## reaction [WO(C2O4)(OH)2(H2O)] + C2H2O4 ⇌ [WO2(C2HO4)(C2H2O4)(OH)(H2O)] in aqueous solution, ligand, in any protonation state: oxalate
ωB97M-V/SMD//B3LYP-D4 with 12 explicit outer waters results
remark: not checked against measurements, and ωB97M-V/SMD's mean absolute error on binding constants is 1.8 log units; a species often fell apart among outer waters; a species may have a lower form
logarithmic equilibrium constant log K at 25 °C: -9.5
standard free energy of reaction (ΔG°_r, 25 °C): 54.4 kJ mol⁻¹